RPBE ΔSCF on r2SCAN+rVV10 geometries run on clean NiAl(110), surface Al atom (bonded to 6 Ni and 2 Al, and to F of the adsorbate; 0.2 Å above the adsorbate-free surface's top heavy atom) beside reacted CF3 (split into CF2 (on Ni) and F (on Al)), surface concentration Γ = 1.08 nm⁻² (remark: its lab check passed, but had no case like this; other products may be lower) finished: core-level Al 2p3/2 binding-energy shift (relative to the substrate's own line) = 0.36 eV
PBEsol ΔSCF on r2SCAN+rVV10 geometries run on bare amorphous Al2O3 substrate, surface Al atom (bonded to 4 O, and to Cl of the adsorbate; 1.0 Å below the adsorbate-free surface's top heavy atom) beside reacted HfCl4 (split into Cl3Hf (on Al and O) and Cl (on Al)), surface concentration Γ = 0.90 nm⁻² (remark: its lab check passed, but had no case like this; one small patch, and a learned potential made the glass; other products may be lower) finished: core-level Al 2p3/2 binding-energy shift (relative to the substrate's own line) = 0.33 eV
r2SCAN ΔSCF on r2SCAN+rVV10 geometries run on clean RuAl(110), surface Al atom (bonded to 6 Ru and 3 Al, and to N, C and Co of the adsorbate; 0.2 Å below the adsorbate-free surface's top heavy atom) beside intact adsorbed Co(CO)3(NO), surface concentration Γ = 1.00 nm⁻² (remark: its lab check passed, but had no case like this; at best metastable, as a reacted form is lower) finished: core-level Al 2p3/2 binding-energy shift (relative to the substrate's own line) = 0.79 eV, initial-state part of the Al 2p3/2 shift (relative to the substrate's own line) = 0.79 eV, final-state (screening) part of the Al 2p3/2 shift (relative to the substrate's own line) = 0.00 eV